Computed values

Task: estimate the BEEF-vdW result for SbTe2 (C2/m).
Answer: ΔH_f -0.07 eV atom⁻¹